B11 ZrAg in P4/nmm, -1% (100) biaxial strain by EAM (force field) -> strain-induced change in total energy 0.351 meV atom⁻¹, half-trace of the in-plane stress tensor (compression negative) -0.257 GPa
ordered Cd0.2Zn0.8Se in I-4m2, -3% equibiaxial strain in (100), other strain components zero by Stillinger-Weber (force field) -> strain-induced change in total energy 19.76 meV atom⁻¹, half-trace of the in-plane stress tensor (compression negative) -4.793 GPa